Q: What does PET-OMat-S (machine-learned potential) give for SiNi3Ge2 (P3m1, no. 156)?
A: The ΔH_f is -0.2 eV atom⁻¹.